Calculated properties

formula	symmetry	method	result
MgAgCu2	I4/mmm	DFT (PBEsol)	elastic constant C13 97.24 GPa; elastic constant C33 136.2 GPa; elastic constant C44 69.78 GPa; Drude plasma energy (mean over directions) 8.464 eV; Drude plasma energy (in the basal plane) 8.388 eV; Drude plasma energy (along c) 8.614 eV
HfPtZnCu	No. 119	DFT (PBEsol)	elastic constant C13 150.0 GPa; elastic constant C33 224.8 GPa; elastic constant C44 58.67 GPa; Drude plasma energy (mean over directions) 4.252 eV; Drude plasma energy (in the basal plane) 4.866 eV; Drude plasma energy (along c) 2.622 eV
LiYS2	No. 164	DFT (PBEsol)	elastic constant C13 9.30 GPa; elastic constant C33 94.23 GPa; elastic constant C44 15.68 GPa; Poisson's ratio (Hill average) 0.253; longitudinal speed of sound in a polycrystal 5.074 km/s; transverse speed of sound in a polycrystal 2.919 km/s
ordered Mg0.5Hg0.5S	No. 122	DFT (PBEsol)	elastic constant C13 52.74 GPa; elastic constant C33 73.75 GPa; elastic constant C44 24.92 GPa; Poisson's ratio (Hill average) 0.369; longitudinal speed of sound in a polycrystal 4.008 km/s; transverse speed of sound in a polycrystal 1.823 km/s
ordered Cd0.25Zn0.75S0.5Se0.5	No. 156	DFT (PBEsol)	elastic constant C13 42.64 GPa; elastic constant C33 122.8 GPa; elastic constant C44 21.61 GPa; Poisson's ratio (Hill average) 0.328; longitudinal speed of sound in a polycrystal 4.496 km/s; transverse speed of sound in a polycrystal 2.275 km/s
Pd2AuIn	No. 123	DFT (PBEsol)	elastic constant C13 142.8 GPa; elastic constant C33 221.7 GPa; elastic constant C44 84.73 GPa; Poisson's ratio (Hill average) 0.336; longitudinal speed of sound in a polycrystal 4.316 km/s; transverse speed of sound in a polycrystal 2.147 km/s